Relaxed structures from a DFT study of these cases:
- an O vacancy with 2 N in place of 2 O beside it near the interface of amorphous SiO2 on amorphous InGaZnO4
- an O vacancy near the interface of amorphous SiO2 on amorphous InGaZnO4

They can include metastable forms and reference structures, such as a clean host or a free molecule. Learned potentials proposed many of the starting structures, and made any amorphous part.

A periodic cell (Ga20In20N2O147Si35Zn20, charge +1, net moment 1 μB), relaxed in r2SCAN:
244
Lattice="11 0 0 0 11 0 0 0 26.3236" pbc="T T T"
O 6.883 4.565 0.037
Si 9.325 10.116 0.091
O 7.632 10.002 0.203
O 4.706 10.303 0.159
O 9.782 0.589 0.406
O 6.718 1.92 0.427
Zn 0.483 5.83 0.533
O 1.586 7.498 0.522
Zn 8.832 2.168 0.583
O 4.638 3.788 0.6
Ga 6.273 0.181 0.728
O 2.134 2.524 0.727
O 2.039 10.425 0.81
In 5.431 5.836 0.961
O 9.59 6.057 1.012
O 6.71 7.48 1.146
O 10.049 9.087 1.146
Zn 3.006 3.922 1.939
In 8.704 7.629 1.911
Ga 0.937 8.809 1.864
O 9.069 3.283 2.141
In 1.852 1.046 2.186
O 1.099 4.797 2.166
O 6.042 10.885 2.504
Zn 4.568 9.484 2.614
O 4.277 5.489 2.687
Ga 10.71 3.688 2.812
O 2.678 8.534 2.843
O 10.961 7.562 3.094
O 0.709 10.335 3.144
O 6.021 2.943 3.191
O 3.477 0.012 3.305
O 0.468 2.113 3.359
O 3.161 2.622 3.432
Zn 7.872 2.572 3.435
O 8.217 8.708 3.619
Zn 3.662 7.085 3.739
Ga 5.535 4.604 3.782
O 6.995 5.731 3.816
Zn 0.845 5.993 3.834
Zn 7.408 10.413 3.85
In 5.004 1.305 3.968
O 8.561 0.945 4.246
O 5.125 8.348 4.181
Ga 2.222 9.926 4.158
O 10.379 4.631 4.431
In 10.635 0.694 4.67
Zn 6.838 7.557 4.723
In 9.984 8.269 4.813
O 2.407 6.245 4.973
Ga 2.545 2.298 5.146
In 8.439 5.11 5.238
O 6.166 0.046 5.274
O 1.751 0.649 5.393
O 4.763 4.708 5.462
O 7.325 3.314 5.612
O 8.52 7.111 5.748
O 2.679 9.116 5.718
O 10.681 9.916 5.779
O 4.253 2.001 5.902
Zn 5.035 9.472 5.894
O 1.821 3.65 6.227
Zn 10.846 3.716 6.237
O 0.226 7.125 6.187
O 10.086 1.932 6.347
Ga 3.127 5.036 6.292
In 7.888 1.346 6.362
Ga 1.963 7.612 6.514
Ga 5.681 3.634 6.69
O 6.187 8.082 6.813
O 9.507 4.938 7.14
In 1.948 10.568 7.248
O 3.26 6.547 7.406
O 8.184 10.536 7.356
Ga 4.477 1.083 7.643
Zn 10.03 9.919 7.614
O 4.271 10.248 7.558
O 6.069 2.025 7.657
O 6.512 5.038 7.696
Ga 10.169 6.686 7.655
Ga 7.548 8.839 7.785
O 3.859 3.992 7.901
Zn 5.332 6.703 7.902
O 2.71 1.326 8.17
O 1.693 8.666 8.232
O 9.261 8.184 8.261
Zn 10.29 1.744 8.373
O 8.403 2.44 8.437
Ga 8.144 4.325 8.401
O 0.285 0.055 8.506
Ga 2.291 3.064 8.474
O 0.492 3.284 8.799
O 0.588 6.112 8.794
Ga 6.744 1.862 9.442
In 2.456 7.01 9.443
O 6.856 9.188 9.478
O 4.596 7.586 9.551
In 4.787 9.672 9.623
O 5.013 0.849 9.689
Zn 4.682 4.151 9.731
Ga 10.776 4.737 9.754
N 8.976 5.161 9.854
Zn 0.947 9.61 9.971
O 6.496 3.671 10.128
O 3.058 3.047 10.272
O 7.617 0.856 10.688
O 3.658 5.603 10.684
O 2.888 10.11 10.692
In 8.262 9.912 10.756
O 10.305 10.249 10.867
In 3.227 1.123 11.01
Ga 7.62 5.045 11.086
O 1.464 7.933 11.123
O 0.61 4.908 11.419
O 9.776 2.357 11.516
O 6.817 6.634 11.535
Ga 4.967 6.771 11.461
Zn 2.465 4.303 11.591
Ga 10.655 0.777 11.896
O 1.345 1.434 12.054
O 4.701 8.505 12.12
In 7.802 2.268 12.187
O 5.715 2.274 12.403
In 0.403 6.734 12.535
Zn 10.517 3.753 12.63
O 7.439 9.451 12.617
In 2.714 8.925 12.709
O 7.688 4.277 12.758
Zn 8.024 7.59 12.927
O 3.604 0.92 13.142
O 4.634 5.624 13.182
N 9.916 8.107 13.245
O 9.823 10.872 13.379
O 2.508 4.109 13.518
O 2.286 6.793 13.485
Si 5.096 1.389 13.63
Ga 5.696 9.137 13.594
O 10.211 5.372 13.694
O 5.956 0.017 13.849
O 1.137 9.685 13.756
In 1.958 2.038 14.041
In 5.966 4.112 14.017
Si 3.199 5.543 13.997
Si 10.575 9.569 14.032
O 10.869 2.538 14.128
Zn 7.899 10.894 14.051
O 8.234 1.837 14.238
O 6.72 7.751 14.425
O 4.039 9.138 14.58
O 5.045 2.444 14.831
Si 9.551 2.368 15.065
Si 9.765 5.312 15.262
O 9.162 3.843 15.62
O 6.37 5.295 15.569
O 3.448 5.577 15.58
O 8.699 6.497 15.559
O 10.098 9.652 15.6
Si 7.073 6.706 15.66
O 2.121 1.989 16.017
O 0.106 5.543 16.129
Si 4.019 9.609 16.149
O 9.914 1.278 16.201
O 5.346 10.509 16.364
O 2.709 10.466 16.517
O 7.87 10.712 16.451
Si 9.504 10.772 16.633
O 6.651 7.422 17.044
O 4.418 3.671 17.119
Si 3.625 5.055 17.108
Si 2.467 0.949 17.173
O 4.179 8.379 17.169
Si 6.495 0.118 17.29
O 6.312 1.717 17.43
O 2.127 4.905 17.719
Si 0.592 5.413 17.659
Si 5.28 7.451 17.913
O 3.787 1.342 18.046
Si 4.965 2.452 17.998
O 4.52 6.039 18.033
O 9.977 10.554 18.146
O 1.258 0.86 18.234
O 0.5 6.904 18.295
O 10.608 4.411 18.47
O 6.505 10.473 18.769
Si 10.898 0.591 19.024
O 10.037 1.945 19.243
O 5.768 8.021 19.358
O 5.35 3.008 19.474
O 2.543 8.008 19.602
Si 10.34 3.449 19.744
Si 1.092 7.293 19.737
Si 5.85 9.552 19.926
O 4.298 9.889 20.269
O 3.117 3.986 20.447
O 0.12 8.317 20.525
O 0.233 10.945 20.451
O 1.259 5.932 20.581
O 0.657 3.393 20.677
Si 4.694 3.807 20.701
O 9.108 4.003 20.661
Si 3.294 8.757 20.835
O 5.287 5.309 20.881
Si 1.743 4.492 21.104
Si 0.581 9.652 21.336
O 6.656 9.756 21.3
O 4.028 7.608 21.725
O 2.157 9.521 21.692
O 4.923 2.982 22.07
Si 5.007 6.37 22.071
Si 8.808 3.933 22.25
O 6.449 6.963 22.448
O 7.516 3.018 22.542
O 1.902 4.659 22.702
O 10.82 9.784 22.733
O 8.872 8.036 22.832
Si 6.728 10.364 22.814
O 6.05 0.827 22.93
O 8.536 5.402 22.928
Si 6.089 2.427 23.031
O 10.145 3.41 22.994
O 8.318 10.603 23.085
Si 7.851 6.853 23.198
O 4.36 5.531 23.326
Si 9.41 9.465 23.403
Si 2.913 5.034 23.894
O 6.073 9.38 23.896
O 5.768 2.911 24.549
Si 10.556 3.444 24.563
O 2.373 6.33 24.731
O 0.722 2.353 24.817
O 2.969 3.682 24.804
O 7.602 6.882 24.816
O 9.656 9.419 24.991
O 2.848 9.083 25.081
O 2.974 0.913 25.152
O 10.897 4.936 25.158
O 9.118 3.188 25.317
Si 2.227 2.364 25.431
In 8.714 5.272 25.678
Si 2.78 7.567 25.704
In 6.242 8.43 25.65
Si 3.127 10.466 25.919
Si 5.939 3.24 26.119
O 4.337 7.284 26.186

A periodic cell (Ga20In20N2O147Si35Zn20, charge +2), relaxed in r2SCAN:
244
Lattice="11 0 0 0 11 0 0 0 26.3236" pbc="T T T"
O 6.893 4.56 0.021
Si 9.333 10.108 0.101
O 7.64 9.999 0.202
O 4.712 10.294 0.164
O 9.799 0.575 0.443
O 6.733 1.916 0.433
Zn 8.85 2.159 0.547
Zn 0.479 5.823 0.528
O 1.584 7.491 0.515
O 4.654 3.774 0.598
Ga 6.28 0.176 0.723
O 2.142 2.517 0.725
O 2.042 10.412 0.809
In 5.432 5.828 0.933
O 9.58 6.044 1.001
O 6.684 7.493 1.154
O 10.036 9.072 1.165
Zn 3.022 3.909 1.927
In 8.675 7.611 1.893
Ga 0.939 8.792 1.851
O 9.095 3.261 2.123
In 1.853 1.031 2.174
O 1.105 4.781 2.161
O 6.051 10.877 2.504
Zn 4.58 9.468 2.602
O 4.3 5.476 2.677
Ga 10.728 3.665 2.807
O 2.702 8.521 2.832
O 10.98 7.542 3.079
O 6.049 2.931 3.213
O 0.712 10.309 3.15
O 3.483 0.002 3.302
O 0.487 2.096 3.375
Zn 7.888 2.503 3.363
O 3.179 2.614 3.429
O 8.204 8.655 3.646
Zn 3.687 7.071 3.722
Ga 5.544 4.595 3.783
O 6.998 5.733 3.849
Zn 0.856 5.975 3.818
Zn 7.4 10.371 3.846
In 5.008 1.294 3.963
Ga 2.237 9.902 4.142
O 8.559 0.91 4.236
O 5.145 8.337 4.199
O 10.387 4.598 4.437
In 10.636 0.67 4.671
Zn 6.853 7.53 4.791
In 10.002 8.263 4.775
O 2.42 6.232 4.947
Ga 2.54 2.278 5.131
In 8.444 5.052 5.215
O 6.168 0.023 5.275
O 1.745 0.632 5.396
O 4.761 4.69 5.455
O 7.31 3.299 5.68
O 2.68 9.1 5.71
O 8.592 7.056 5.788
O 10.66 9.896 5.797
O 4.249 1.981 5.902
Zn 5.023 9.446 5.9
O 0.231 7.093 6.134
O 1.818 3.625 6.229
Zn 10.841 3.684 6.236
In 7.855 1.31 6.345
O 10.063 1.906 6.348
Ga 3.121 5.02 6.264
Ga 1.956 7.593 6.484
Ga 5.636 3.602 6.708
O 6.195 8.048 6.831
O 9.466 4.892 7.157
In 1.926 10.548 7.24
O 3.195 6.503 7.407
O 8.168 10.523 7.377
Ga 10.072 6.696 7.521
Ga 4.465 1.055 7.632
Zn 10.005 9.884 7.628
O 4.265 10.224 7.554
O 6.066 1.976 7.67
O 6.464 5.014 7.733
Ga 7.505 8.851 7.845
O 3.87 3.96 7.877
Zn 5.303 6.697 7.961
O 2.696 1.296 8.173
O 1.619 8.663 8.202
O 9.21 8.155 8.287
Zn 10.272 1.723 8.366
Ga 2.291 3.046 8.437
Ga 8.079 4.246 8.351
O 0.253 0.04 8.519
O 8.392 2.383 8.475
O 0.486 3.278 8.768
O 0.442 6.16 8.784
In 2.352 7.011 9.415
Ga 6.715 1.777 9.471
O 4.445 7.629 9.499
O 6.825 9.213 9.532
In 4.744 9.669 9.65
O 4.986 0.82 9.706
Zn 4.658 4.16 9.724
Ga 10.777 4.722 9.719
N 8.927 4.905 9.911
Zn 0.921 9.623 9.984
O 6.45 3.572 10.118
O 3.034 3.05 10.243
O 3.535 5.595 10.63
O 2.836 10.13 10.693
O 7.589 0.804 10.765
In 8.244 9.85 10.852
O 10.283 10.27 10.892
In 3.185 1.137 10.987
O 6.584 6.534 11.025
Ga 7.458 5.005 11.069
O 1.447 7.964 11.131
O 0.564 4.932 11.403
Ga 4.846 6.76 11.375
O 9.741 2.397 11.518
Zn 2.414 4.273 11.586
Ga 10.633 0.816 11.897
O 1.31 1.533 12.022
O 4.703 8.509 12.083
In 7.773 2.284 12.202
O 5.683 2.3 12.414
In 0.422 6.758 12.545
Zn 10.499 3.782 12.634
In 2.723 8.992 12.715
O 7.619 4.308 12.755
O 7.552 9.356 12.767
O 3.587 0.892 13.103
O 4.609 5.619 13.151
N 10.245 8.258 13.434
O 9.853 10.958 13.433
O 2.472 4.125 13.515
O 2.297 6.835 13.494
Si 5.075 1.352 13.603
Ga 5.721 9.076 13.562
O 10.185 5.419 13.681
Zn 8.45 7.905 13.697
O 5.977 10.99 13.742
O 1.308 10.048 13.779
In 1.934 1.995 14.035
In 5.89 4.076 14.004
Si 3.184 5.554 13.987
O 10.85 2.592 14.144
Si 10.768 9.757 14.105
Zn 7.898 10.959 14.166
O 8.215 1.896 14.263
O 6.705 7.697 14.486
O 4.082 9.118 14.568
O 5.022 2.37 14.836
Si 9.535 2.431 15.087
Si 9.772 5.351 15.259
O 8.661 6.519 15.541
O 9.148 3.908 15.63
O 6.354 5.203 15.587
O 3.461 5.572 15.569
Si 7.017 6.618 15.717
O 10.289 9.824 15.677
O 2.111 1.968 16.009
O 0.097 5.615 16.127
Si 4.066 9.606 16.134
O 9.887 1.394 16.268
O 5.407 10.5 16.311
O 7.921 10.726 16.415
O 2.76 10.462 16.507
Si 9.555 10.868 16.684
O 4.422 3.666 17.108
Si 3.609 5.04 17.101
O 6.644 7.323 17.108
Si 2.483 0.937 17.17
O 4.225 8.386 17.163
Si 6.527 0.114 17.274
O 6.329 1.709 17.425
O 2.104 4.875 17.684
Si 0.595 5.455 17.657
O 3.804 1.34 18.035
Si 4.98 2.452 17.992
Si 5.261 7.429 17.956
O 4.465 6.036 18.053
O 1.27 0.835 18.227
O 9.944 10.632 18.212
O 0.569 6.951 18.283
O 10.583 4.488 18.472
O 6.54 10.437 18.735
Si 10.921 0.64 19.066
O 10.076 2.007 19.254
O 5.761 8.015 19.385
O 5.37 3.02 19.461
O 2.6 8.063 19.603
Si 10.344 3.517 19.748
Si 1.151 7.344 19.73
Si 5.889 9.554 19.93
O 4.351 9.925 20.299
O 3.135 3.991 20.426
O 0.265 0.003 20.493
O 0.171 8.369 20.505
O 1.325 5.984 20.574
O 0.667 3.462 20.665
Si 4.711 3.817 20.691
O 9.112 4.057 20.672
O 5.293 5.324 20.879
Si 3.337 8.795 20.856
Si 1.777 4.532 21.091
Si 0.619 9.689 21.349
O 6.722 9.76 21.285
O 4.053 7.63 21.743
O 2.195 9.56 21.705
O 4.939 2.992 22.06
Si 5.026 6.382 22.075
Si 8.822 3.951 22.26
O 6.478 6.964 22.439
O 7.53 3.035 22.54
O 1.934 4.673 22.69
O 10.851 9.784 22.746
O 8.899 8.04 22.847
Si 6.763 10.37 22.803
O 6.079 0.831 22.898
Si 6.106 2.429 23.017
O 10.166 3.415 22.983
O 8.555 5.406 22.984
O 8.347 10.608 23.101
Si 7.866 6.868 23.212
O 4.386 5.543 23.336
Si 9.441 9.469 23.414
Si 2.935 5.037 23.891
O 6.09 9.39 23.88
O 5.78 2.89 24.544
Si 10.574 3.438 24.55
O 2.379 6.325 24.729
O 0.737 2.347 24.812
O 2.983 3.682 24.801
O 7.6 6.903 24.828
O 9.686 9.424 25.004
O 2.852 9.08 25.077
O 2.987 0.909 25.156
O 10.907 4.928 25.157
O 9.13 3.179 25.295
Si 2.241 2.362 25.425
In 8.722 5.269 25.644
In 6.232 8.438 25.638
Si 2.78 7.564 25.697
Si 3.132 10.46 25.915
Si 5.954 3.23 26.109
O 4.336 7.284 26.18

A periodic cell (Ga20In20N2O147Si35Zn20, charge +2), relaxed in r2SCAN:
244
Lattice="11 0 0 0 11 0 0 0 26.3236" pbc="T T T"
O 6.894 4.556 0.036
Si 9.331 10.111 0.096
O 7.637 9.994 0.209
O 4.694 10.29 0.205
O 9.792 0.578 0.438
O 6.73 1.913 0.43
Zn 0.486 5.827 0.525
O 1.596 7.488 0.52
Zn 8.845 2.162 0.558
O 4.652 3.775 0.609
Ga 6.279 0.175 0.725
O 2.137 2.517 0.734
O 2.022 10.405 0.814
In 5.433 5.827 0.94
O 9.59 6.048 1.01
O 6.697 7.484 1.149
O 10.05 9.077 1.152
Ga 0.95 8.806 1.844
Zn 3.023 3.913 1.932
In 8.689 7.622 1.89
O 9.102 3.272 2.127
In 1.85 1.036 2.18
O 1.117 4.793 2.164
O 6.057 10.897 2.51
Zn 4.579 9.489 2.579
O 4.299 5.489 2.684
Ga 10.736 3.681 2.807
O 2.707 8.534 2.836
O 10.994 7.556 3.081
O 6.055 2.947 3.216
O 0.717 10.322 3.159
O 3.485 0.019 3.298
O 0.496 2.113 3.38
Zn 7.896 2.535 3.382
O 3.19 2.633 3.444
O 8.222 8.694 3.623
Zn 3.696 7.088 3.724
Ga 5.549 4.609 3.783
O 7.004 5.745 3.835
Zn 0.876 5.991 3.816
Zn 7.415 10.405 3.842
In 5.014 1.309 3.964
Ga 2.245 9.916 4.145
O 8.575 0.936 4.245
O 5.155 8.359 4.182
O 10.401 4.62 4.436
In 10.65 0.69 4.678
Zn 6.864 7.561 4.75
In 10.015 8.282 4.774
O 2.434 6.251 4.966
Ga 2.558 2.296 5.145
In 8.46 5.09 5.212
O 6.185 0.05 5.28
O 1.76 0.651 5.405
O 4.777 4.711 5.463
O 7.335 3.324 5.666
O 8.573 7.096 5.741
O 2.71 9.123 5.714
O 10.679 9.913 5.792
O 4.267 1.997 5.914
Zn 5.041 9.477 5.891
O 0.252 7.129 6.15
O 1.833 3.644 6.243
Zn 10.854 3.707 6.233
In 7.876 1.337 6.349
Ga 3.139 5.037 6.281
O 10.078 1.929 6.356
Ga 1.987 7.615 6.491
Ga 5.672 3.628 6.7
O 6.217 8.082 6.807
O 9.503 4.944 7.15
In 1.96 10.567 7.248
O 3.256 6.542 7.41
O 8.192 10.553 7.387
Ga 10.161 6.709 7.578
Zn 10.032 9.911 7.621
O 4.296 10.241 7.571
Ga 4.49 1.077 7.652
O 6.082 2.022 7.679
O 6.496 5.044 7.72
Ga 7.542 8.865 7.816
O 3.872 3.987 7.892
Zn 5.334 6.715 7.905
O 2.719 1.315 8.185
O 1.686 8.672 8.216
O 9.25 8.171 8.263
Zn 10.283 1.745 8.374
Ga 2.294 3.062 8.446
Ga 8.124 4.315 8.359
O 0.28 0.061 8.51
O 8.408 2.45 8.474
O 0.491 3.291 8.782
O 0.538 6.148 8.791
In 2.453 7.021 9.432
Ga 6.739 1.859 9.471
O 4.597 7.593 9.545
O 6.867 9.196 9.513
O 5.016 0.851 9.71
Zn 4.662 4.163 9.727
Ga 10.795 4.742 9.733
In 4.793 9.675 9.655
N 8.954 5.028 9.898
Zn 0.959 9.612 9.972
O 6.47 3.671 10.146
O 3.037 3.061 10.258
O 7.625 0.857 10.716
O 3.639 5.613 10.677
O 2.878 10.122 10.686
In 8.272 9.909 10.809
O 10.318 10.271 10.848
In 3.206 1.137 10.996
Ga 7.548 5.017 11.111
O 1.472 7.941 11.104
O 0.578 4.923 11.418
O 9.767 2.385 11.521
O 6.808 6.633 11.522
Ga 4.952 6.774 11.464
Zn 2.442 4.313 11.584
Ga 10.651 0.797 11.903
O 1.334 1.466 12.05
O 4.692 8.515 12.11
In 7.8 2.247 12.232
O 5.709 2.28 12.411
In 0.385 6.769 12.521
Zn 10.493 3.779 12.644
In 2.704 8.937 12.714
O 7.428 9.446 12.659
O 7.679 4.267 12.781
Zn 8.037 7.59 12.97
O 3.587 0.912 13.125
O 4.623 5.624 13.175
N 9.888 8.117 13.18
O 9.774 10.883 13.345
O 2.489 4.119 13.507
O 2.275 6.802 13.468
Si 5.073 1.383 13.621
Ga 5.678 9.128 13.601
O 10.215 5.394 13.705
O 1.097 9.699 13.713
O 5.943 0.016 13.838
In 1.954 2.051 14.04
In 5.939 4.104 14.036
Si 3.183 5.552 13.991
Si 10.529 9.556 13.973
O 10.845 2.551 14.116
Zn 7.875 10.897 14.151
O 8.214 1.849 14.275
O 6.692 7.72 14.412
O 4.025 9.134 14.579
O 5.003 2.431 14.827
Si 9.543 2.381 15.082
Si 9.762 5.334 15.282
O 9.168 3.86 15.629
O 6.359 5.278 15.585
O 3.44 5.579 15.571
O 8.676 6.499 15.572
O 10.066 9.662 15.552
Si 7.052 6.695 15.669
O 2.098 2.013 16.015
O 0.102 5.57 16.14
Si 4.006 9.616 16.149
O 9.923 1.279 16.197
O 5.349 10.498 16.352
O 7.865 10.724 16.428
O 2.703 10.492 16.486
Si 9.509 10.769 16.616
O 6.616 7.439 17.029
O 4.417 3.678 17.107
Si 3.615 5.057 17.104
Si 2.455 0.964 17.166
O 4.149 8.394 17.179
Si 6.488 0.12 17.287
O 6.302 1.718 17.415
O 2.119 4.9 17.713
Si 0.588 5.417 17.671
Si 5.254 7.462 17.917
O 3.78 1.353 18.031
Si 4.96 2.461 17.992
O 4.504 6.046 18.027
O 9.977 10.544 18.127
O 1.249 0.86 18.223
O 0.501 6.903 18.315
O 10.603 4.404 18.465
O 6.506 10.472 18.762
Si 10.89 0.584 19.016
O 10.028 1.937 19.235
O 5.76 8.026 19.355
O 5.352 3.015 19.464
O 2.546 8 19.621
Si 10.337 3.44 19.74
Si 1.095 7.285 19.759
Si 5.848 9.556 19.927
O 4.296 9.896 20.269
O 3.117 3.975 20.44
O 0.229 10.932 20.438
O 0.124 8.307 20.549
O 1.26 5.918 20.594
O 0.659 3.377 20.667
Si 4.695 3.812 20.695
O 9.111 4 20.661
Si 3.296 8.763 20.847
O 5.278 5.318 20.875
Si 1.744 4.473 21.104
Si 0.582 9.653 21.341
O 6.657 9.755 21.299
O 4.038 7.621 21.74
O 2.159 9.531 21.699
O 4.933 2.991 22.065
Si 5.009 6.373 22.073
Si 8.817 3.931 22.25
O 7.525 3.019 22.548
O 6.456 6.957 22.452
O 1.909 4.628 22.704
O 10.819 9.801 22.736
O 8.877 8.038 22.838
Si 6.724 10.366 22.813
O 6.049 0.829 22.922
O 8.55 5.4 22.94
Si 6.095 2.428 23.026
O 10.159 3.408 22.987
O 8.312 10.602 23.096
Si 7.86 6.851 23.198
O 4.362 5.528 23.326
Si 9.413 9.47 23.405
Si 2.917 5.022 23.891
O 6.058 9.392 23.9
O 5.772 2.904 24.549
Si 10.568 3.436 24.554
O 2.37 6.32 24.724
O 0.73 2.344 24.821
O 2.978 3.678 24.816
O 7.608 6.882 24.819
O 9.664 9.425 24.995
O 2.854 9.076 25.083
O 2.981 0.904 25.171
O 10.903 4.926 25.16
O 9.125 3.18 25.302
Si 2.235 2.358 25.435
In 6.246 8.42 25.637
In 8.723 5.265 25.661
Si 2.784 7.555 25.693
Si 3.124 10.453 25.928
Si 5.95 3.231 26.116
O 4.342 7.273 26.172

A periodic cell (Ga20In20N2O147Si35Zn20, charge +3, net moment 1 μB), relaxed in r2SCAN:
244
Lattice="11 0 0 0 11 0 0 0 26.3236" pbc="T T T"
O 6.878 4.54 0.028
Si 9.407 10.084 0.099
O 7.736 10.082 0.194
O 4.688 10.281 0.249
O 6.771 1.898 0.424
Zn 8.82 2.094 0.41
O 9.977 0.554 0.545
Zn 0.54 5.77 0.483
O 1.674 7.412 0.535
Ga 6.284 0.155 0.731
O 1.983 2.406 0.68
O 4.657 3.684 0.671
O 1.942 10.3 0.728
In 5.487 5.82 1.016
O 9.641 5.993 1.012
O 6.785 7.479 1.131
O 10.102 9.023 1.112
In 0.875 0.849 1.616
O 9.172 3.219 1.949
Zn 2.969 3.689 1.905
In 8.76 7.579 1.911
Ga 1.021 8.69 1.867
O 1.153 4.758 2.133
O 6.123 10.948 2.52
Zn 4.574 9.601 2.634
Ga 10.742 3.698 2.745
O 4.323 5.564 2.693
O 2.708 8.621 2.837
O 10.981 7.511 3.058
O 0.612 10.293 3.121
Zn 7.979 2.463 3.17
O 3.54 0.129 3.324
O 0.477 2.084 3.257
O 6.223 2.978 3.479
O 3.477 2.995 3.627
O 8.252 8.699 3.61
Zn 3.711 7.165 3.7
Ga 5.418 4.59 3.844
O 6.944 5.729 3.844
Zn 0.893 5.961 3.798
Zn 7.431 10.4 3.872
In 5.042 1.356 3.993
Ga 2.231 10.12 4.073
O 8.576 0.981 4.235
O 5.171 8.424 4.188
O 10.369 4.581 4.374
In 10.637 0.766 4.724
Zn 6.859 7.556 4.751
In 10.042 8.336 4.751
O 2.437 6.303 4.914
Ga 2.591 2.354 5.088
In 8.445 5.091 5.128
O 6.216 0.088 5.306
O 1.728 0.746 5.369
O 4.798 4.817 5.571
O 2.608 9.215 5.646
O 8.619 7.088 5.734
O 10.65 9.971 5.816
Zn 5.035 9.49 5.89
O 4.259 2.028 5.977
O 0.247 7.144 6.093
O 7.38 3.5 6.158
O 1.794 3.679 6.17
Zn 10.841 3.719 6.247
Ga 3.078 5.079 6.24
In 7.803 1.336 6.365
O 10.008 1.964 6.383
Ga 1.966 7.677 6.431
Ga 5.503 3.629 6.836
O 6.189 8.06 6.824
O 9.487 4.95 7.098
In 1.867 10.586 7.205
O 3.162 6.562 7.387
Ga 10.055 6.752 7.449
O 8.133 10.562 7.42
Zn 9.967 9.913 7.645
O 4.253 10.224 7.55
Ga 4.434 1.046 7.654
O 6.013 1.983 7.763
Ga 7.478 8.874 7.848
O 3.765 3.997 7.886
Zn 5.252 6.734 7.928
Ga 8.027 4.16 8.071
O 6.258 4.98 8.056
O 2.668 1.286 8.22
O 1.605 8.695 8.182
O 9.181 8.169 8.267
Zn 10.227 1.714 8.401
O 0.236 0.056 8.532
Ga 2.253 3.045 8.454
O 8.362 2.352 8.591
O 0.449 3.292 8.727
O 0.376 6.203 8.776
In 2.303 7.029 9.38
Ga 6.686 1.753 9.53
O 4.409 7.648 9.502
O 6.789 9.208 9.542
In 4.707 9.678 9.646
Zn 4.658 4.211 9.681
Ga 10.737 4.735 9.656
O 4.944 0.794 9.776
N 8.837 4.798 9.763
Zn 0.874 9.621 9.962
O 3.01 3.059 10.246
O 6.333 3.452 10.348
O 3.505 5.619 10.613
O 2.787 10.104 10.711
O 7.465 0.781 10.901
In 3.093 1.121 10.92
In 8.174 9.838 10.886
O 10.213 10.236 10.893
Ga 7.384 4.957 10.967
O 6.585 6.525 11.066
O 1.409 7.954 11.134
Ga 4.832 6.8 11.299
O 0.511 4.919 11.354
O 9.729 2.384 11.493
Zn 2.391 4.297 11.559
Ga 10.587 0.786 11.86
O 1.263 1.497 11.998
O 4.696 8.509 12.094
In 7.795 2.316 12.223
In 0.439 6.721 12.532
Zn 10.477 3.779 12.614
O 5.69 2.444 12.663
O 7.696 4.356 12.698
In 2.709 8.979 12.705
O 7.535 9.34 12.826
O 3.568 0.931 13.071
O 4.588 5.628 13.136
O 9.863 10.949 13.442
O 2.436 4.128 13.49
O 2.285 6.832 13.52
N 10.269 8.254 13.472
Si 5.022 1.3 13.647
Ga 5.715 9.032 13.583
O 10.195 5.422 13.68
Zn 8.443 7.861 13.733
O 1.327 10.061 13.8
O 5.943 10.989 13.769
In 5.975 4.248 13.938
In 1.868 1.991 13.985
Si 3.172 5.538 13.983
O 10.829 2.595 14.15
Si 10.793 9.791 14.14
Zn 7.894 10.936 14.148
O 8.2 1.88 14.273
O 6.683 7.661 14.537
O 4.079 9.108 14.584
O 5.044 2.449 14.813
Si 9.517 2.423 15.096
Si 9.796 5.338 15.258
O 8.694 6.526 15.537
O 9.139 3.907 15.625
O 6.406 5.173 15.637
O 3.497 5.52 15.557
O 10.297 9.81 15.697
Si 7.048 6.608 15.766
O 2.358 1.899 15.903
O 0.128 5.587 16.117
Si 4.077 9.555 16.162
O 9.875 1.38 16.267
O 5.399 10.486 16.333
O 7.921 10.694 16.437
O 2.767 10.386 16.584
Si 9.551 10.855 16.701
Si 2.533 0.906 17.146
O 4.457 3.608 17.089
Si 3.642 4.991 17.091
O 6.701 7.274 17.177
O 4.278 8.322 17.164
Si 6.531 0.073 17.303
O 6.332 1.671 17.448
Si 0.63 5.419 17.647
O 2.134 4.822 17.665
Si 4.992 2.419 18.029
Si 5.294 7.374 17.992
O 1.231 0.933 18.087
O 3.811 1.311 18.075
O 4.502 5.974 18.055
O 9.967 10.621 18.221
O 0.615 6.909 18.279
O 10.609 4.452 18.446
O 6.543 10.392 18.761
Si 10.962 0.653 19.024
O 10.082 1.985 19.266
O 5.767 7.971 19.425
O 5.374 3.019 19.48
O 2.63 8.001 19.628
Si 10.361 3.5 19.735
Si 1.16 7.32 19.736
Si 5.891 9.515 19.962
O 4.353 9.884 20.321
O 0.436 0.012 20.408
O 3.158 4.062 20.423
O 0.18 8.386 20.458
O 0.692 3.45 20.645
O 9.109 4.045 20.626
O 1.278 5.983 20.627
Si 4.724 3.831 20.708
O 5.367 5.31 20.915
Si 3.354 8.741 20.884
Si 1.779 4.531 21.101
Si 0.659 9.695 21.301
O 6.713 9.727 21.325
O 2.207 9.493 21.735
O 4.077 7.59 21.78
O 4.91 2.985 22.072
Si 5.066 6.357 22.114
Si 8.814 3.957 22.213
O 7.506 3.07 22.529
O 6.492 6.976 22.519
O 1.95 4.62 22.705
O 10.834 9.864 22.654
Si 6.758 10.379 22.826
O 6.072 0.838 22.889
O 10.164 3.401 22.913
O 8.6 5.424 22.916
O 8.923 8.076 22.866
Si 6.094 2.435 23.017
O 8.34 10.642 23.106
Si 7.924 6.868 23.216
O 4.413 5.489 23.351
Si 9.463 9.525 23.378
Si 2.962 4.983 23.898
O 6.106 9.434 23.951
Si 10.579 3.405 24.473
O 5.774 2.872 24.556
O 0.729 2.288 24.718
O 2.413 6.266 24.744
O 2.992 3.627 24.82
O 7.703 6.878 24.84
O 9.788 9.55 24.961
O 10.91 4.868 25.136
O 2.931 9.015 25.082
O 2.975 0.849 25.154
O 9.125 3.126 25.202
Si 2.219 2.303 25.382
In 6.293 8.374 25.631
In 8.742 5.213 25.682
Si 2.856 7.5 25.702
Si 3.134 10.406 25.927
Si 5.939 3.207 26.123
O 4.42 7.218 26.157
